Calculated properties

Calculations on yttrium indium oxide (Y3InO6) (No. 148) with DFT (r2SCAN) yield a Vzz at the Y nucleus of -7.43 ×10²¹ V/m² and a (Vxx − Vyy)/Vzz at the Y site of 0.48.

With DFT (r2SCAN), we obtain for barium silver sulfide (BaAg2S2) (No. 139) a Vzz at the S nucleus of 3.46 ×10²¹ V/m², a (Vxx − Vyy)/Vzz at the S site of 0.00, an absolute value of eQV_zz/h at the sulfur nucleus of 5.80 MHz and a highest-frequency S NQR line of 2.90 MHz.

With r2SCAN+U, we obtain for thallium zinc vanadium fluoride (TlZnVF6) (No. 74) a Vzz at the V nucleus of -8.61 ×10²¹ V/m², a (Vxx − Vyy)/Vzz at the V site of 0.37, an absolute value of eQV_zz/h at the vanadium nucleus of 10.8 MHz and a highest-frequency V NQR line of 2.29 MHz.

Calculations on Ba3O5Sc2Se (No. 123) with DFT (r2SCAN) yield a Vzz at the Sc nucleus of 6.14 ×10²¹ V/m², a (Vxx − Vyy)/Vzz at the Sc site of 0.00, an absolute value of eQV_zz/h at the scandium nucleus of 32.7 MHz, a highest-frequency Sc NQR line of 7.00 MHz, a Vzz at the Se nucleus of 9.02 ×10²¹ V/m² and a (Vxx − Vyy)/Vzz at the Se site of 0.00.

Calculations on the Ti-Mo-Al compound Ti3MoAl (No. 63) with DFT (r2SCAN) yield a Vzz at the Mo nucleus of -1.72 ×10²¹ V/m², a (Vxx − Vyy)/Vzz at the Mo site of 0.67, an absolute value of eQV_zz/h at the molybdenum nucleus of 0.915 MHz, a highest-frequency Mo NQR line of 0.256 MHz, a Vzz at the Al nucleus of 0.28 ×10²¹ V/m² and a (Vxx − Vyy)/Vzz at the Al site of 0.34.

Calculations on CsRh(HF2)F4 (P-1) with DFT (r2SCAN) yield a Vzz at the Cs nucleus of -5.85 ×10²¹ V/m², a (Vxx − Vyy)/Vzz at the Cs site of 0.32, an absolute value of eQV_zz/h at the cesium nucleus of 0.485 MHz, a highest-frequency Cs NQR line of 0.103 MHz, a Vzz at the Rh nucleus of -11.3 ×10²¹ V/m² and a (Vxx − Vyy)/Vzz at the Rh site of 0.17.

Calculations on the Sc-Ru-Rh-Ga compound Sc3Ru2RhGa3 (No. 189) with DFT (r2SCAN) yield a Vzz at the Sc nucleus of 1.63 ×10²¹ V/m², a (Vxx − Vyy)/Vzz at the Sc site of 0.15, an absolute value of eQV_zz/h at the scandium nucleus of 8.66 MHz, a highest-frequency Sc NQR line of 1.85 MHz, a Vzz at the Ru nucleus of 5.25 ×10²¹ V/m² and a (Vxx − Vyy)/Vzz at the Ru site of 0.00.

With DFT (r2SCAN), we obtain for MgRuGe (I4mm) a Vzz at the Mg nucleus of -0.89 ×10²¹ V/m², a (Vxx − Vyy)/Vzz at the Mg site of 0.00, an absolute value of eQV_zz/h at the magnesium nucleus of 4.27 MHz, a highest-frequency Mg NQR line of 1.28 MHz, a Vzz at the Ru nucleus of -4.01 ×10²¹ V/m² and a (Vxx − Vyy)/Vzz at the Ru site of 0.00.

With DFT (r2SCAN), we obtain for the Y-Rh-Sn compound YRhSn (No. 189) a Vzz at the Y nucleus of -2.68 ×10²¹ V/m², a (Vxx − Vyy)/Vzz at the Y site of 0.91, a Vzz at the Sn nucleus of -8.11 ×10²¹ V/m² and a (Vxx − Vyy)/Vzz at the Sn site of 0.51.

With DFT (r2SCAN), we obtain for the Sc-Mo compound ScMo4 (No. 87) a Vzz at the Sc nucleus of 1.11 ×10²¹ V/m², a (Vxx − Vyy)/Vzz at the Sc site of 0.00, an absolute value of eQV_zz/h at the scandium nucleus of 5.89 MHz, a highest-frequency Sc NQR line of 1.26 MHz, a Vzz at the Mo nucleus of 4.62 ×10²¹ V/m² and a (Vxx − Vyy)/Vzz at the Mo site of 0.71.

With DFT (r2SCAN), we obtain for the Sc-Co-Ag compound Sc8CoAg2 (No. 12) a Vzz at the Co nucleus of -3.36 ×10²¹ V/m², a (Vxx − Vyy)/Vzz at the Co site of 0.49, an absolute value of eQV_zz/h at the cobalt nucleus of 34.2 MHz, a highest-frequency Co NQR line of 7.14 MHz, a Vzz at the Ag nucleus of -8.75 ×10²¹ V/m² and a (Vxx − Vyy)/Vzz at the Ag site of 0.35.

Calculations on F4O2Rb2Ru (No. 12) with DFT (r2SCAN) yield a Vzz at the F nucleus of 15.9 ×10²¹ V/m² and a (Vxx − Vyy)/Vzz at the F site of 0.12.

With r2SCAN+U+rVV10, we obtain for sodium manganese indium chloride (NaMnInCl6) (No. 102) a Vzz at the Na nucleus of 0.079 ×10²¹ V/m², a (Vxx − Vyy)/Vzz at the Na site of 0.74, an absolute value of eQV_zz/h at the sodium nucleus of 0.200 MHz, a highest-frequency Na NQR line of 0.109 MHz, a Vzz at the Mn nucleus of 0.90 ×10²¹ V/m² and a (Vxx − Vyy)/Vzz at the Mn site of 0.70.

With DFT (r2SCAN), we obtain for the Ti-Nb-Mo-Rh compound TiNbMoRh (No. 99) a Vzz at the Rh nucleus of -8.35 ×10²¹ V/m² and a (Vxx − Vyy)/Vzz at the Rh site of 0.00.

Calculations on calcium cobalt boride (CaCo3B2) (No. 191) with DFT (r2SCAN) yield a Vzz at the Ca nucleus of 8.13 ×10²¹ V/m², a (Vxx − Vyy)/Vzz at the Ca site of 0.00, an absolute value of eQV_zz/h at the calcium nucleus of 8.02 MHz, a highest-frequency Ca NQR line of 1.72 MHz, a Vzz at the Co nucleus of -2.93 ×10²¹ V/m² and a (Vxx − Vyy)/Vzz at the Co site of 0.60.

Calculations on CdRhF6 (R-3) with DFT (r2SCAN) yield a Vzz at the Cd nucleus of -1.17 ×10²¹ V/m², a (Vxx − Vyy)/Vzz at the Cd site of 0.00, a Vzz at the Rh nucleus of 24.3 ×10²¹ V/m², a (Vxx − Vyy)/Vzz at the Rh site of 0.00, a Vzz at the F nucleus of 17.4 ×10²¹ V/m² and a (Vxx − Vyy)/Vzz at the F site of 0.11.